Cs3Y(BO3)2 (P-3m1) by HSE06 hybrid DFT => calculated smallest direct band-gap energy Eg,dir 4.35 eV, calculated energy gap including spin-orbit interaction 4.36 eV
MoB₂O₆ (Ibam, No. 72) by HSE06 hybrid DFT => calculated smallest direct band-gap energy Eg,dir 3.97 eV, calculated energy gap including spin-orbit interaction 3.96 eV
SrCa₅Sb₄ (C2/m, No. 12) by HSE06 hybrid DFT => calculated smallest direct band-gap energy Eg,dir 0.92 eV, calculated energy gap including spin-orbit interaction 0.81 eV, calculated spin-orbit-corrected direct band-gap energy 0.90 eV
O1-NiO2 (P-3m1) by GW (G0W0 from r²SCAN) => calculated smallest direct band-gap energy Eg,dir 2.10 eV, quasiparticle renormalization factor Z at the VBM 0.66, Z_CBM 0.67